Computed values

Ti2CrIr2NiAl2 [P-4m2] | r²SCAN (remark: doubtful) | lowest optical phonon at the zone centre (negative if imaginary): 119.7 cm⁻¹
TiTa2W4 [C2/m] | EAM (force field) | lowest optical phonon at the zone centre (negative if imaginary): 102.6 cm⁻¹
Sr4CaCu [P4/mmm] | GGA-PBEsol | lowest optical phonon at the zone centre (negative if imaginary): 39.78 cm⁻¹
YPd4Cu2Ga [R-3m] | PET-OMAD-S (machine-learned potential) | lowest optical phonon at the zone centre (negative if imaginary): 66.16 cm⁻¹